Calculated properties

Task: estimate the transition-state theory on optB88-vdW//r²SCAN+rVV10 result for the reaction MoO2Cl2 → MoO2Cl* + Cl* at a full inhibitor layer of benzaldehyde (bound by benzaldehyde → benzaldehyde*; 2.2 per nm²) on clean TiN(100) surface (10 Pa gas pressure, 1.78 nm² cell) (remark: not checked against measurements; from a constrained structure, not a true saddle; the inhibitors move aside, over an unknown barrier; with estimated vibrations).
Answer: log10 of the reactive uptake coefficient at 400 °C 0.0